formula & space group & system & experimental value & functional & result \\
\hline
cubic HfPtNi$_4$ & F$\bar{4}$3m, No. 216 & - & - & rSCAN & mean density of states in a window of roughly ±0.2 eV centred on E$_F$ 0.906 states/eV per atom \\
orthorhombic Pb$_3$SnS$_2$Se$_2$ & Pmm2, No. 25 & - & - & r2SCAN & computed bandgap 0.2 eV \\
Ni2Mo2Si3Ge & P4mm & - & - & AM05 & enthalpy of formation -0.3 eV atom⁻¹ \\
tetragonal Ta$_3$WFe$_2$ & P4/mmm, No. 123 & - & - & AM05 & mean density of states in a window of roughly ±0.2 eV centred on E$_F$ 0.798 states/eV per atom; degree of spin polarisation around E$_F$ 31.54 %; max. atomic spin moment m$_s$ 0.838 Bohr magnetons \\
rock-salt TlCl & Fm$\bar{3}$m, No. 225 & +2% biaxial strain in the (110) plane, other dimensions held & unstrained TlCl (CsCl structure, Pm-3m): smallest direct gap = 3.41 eV (4.2 K, X6+ to X6-) & GW (G0W0 from r2SCAN) & computed direct band gap 3.948 eV \\
RuRh2CoAl4 & R-3m & - & - & PBEsol & V/N 13 A^3/atom \\
orthorhombic Cd$_2$SeTe & Pmmn, No. 59 & - & - & rSCAN & computed bandgap 0.0 eV \\
orthorhombic In$_6$TaVO$_8$ & Pmm2, No. 25 & +1.6% biaxial strain in the (001) plane & - & r2SCAN & elastic strain energy 1.712 meV atom⁻¹; direction-averaged in-plane stress σ$_{ip}$ (positive for tension) 0.958 GPa \\